DFT results

| Formula | Case | Theory | Remark | Result |
|---|---|---|---|---|
| a Ga vacancy with added 3 H near the interface of Al2O3 on GaN(0001) | 0.8 Å into the GaN from interface 1, the Ga face, (0001), of GaN against Al2O3 | HSE06 hybrid DFT | one site in one model; the defect moves or rebonds away from this site; includes a wider rearrangement of the stack; not checked against measurements | binding energy (positive if bound) relative to 3 free H atoms (charge +3 before and after) 10.17 eV; binding energy (positive if bound) relative to 3 free H atoms (charge +2 before and after) 10.28 eV; binding energy (positive if bound) relative to 3 free H atoms (charge +1 before and after) 12.67 eV; binding energy (positive if bound) relative to 3 free H atoms (Fermi level at mid-gap of GaN) 13.57 eV |
| a Si vacancy with added 3 H near the interface of SiO2 on the polar faces of 4H-SiC | 0.7 Å into the 4H-SiC from interface 1, the Si face, (0001), of 4H-SiC against SiO2 | HSE06 hybrid DFT | one site in one model; the defect moves or rebonds away from this site; includes a wider rearrangement of the stack; not checked against measurements | binding energy (positive if bound) relative to 3 free H atoms (charge +1 before and after) 9.15 eV; binding energy (positive if bound) relative to 3 free H atoms (charge 0 before and after) 11.41 eV; binding energy (positive if bound) relative to 3 free H atoms (Fermi level at the VBM of 4H-SiC) 8.02 eV; binding energy (positive if bound) relative to 3 free H atoms (Fermi level at mid-gap of 4H-SiC) 10.76 eV |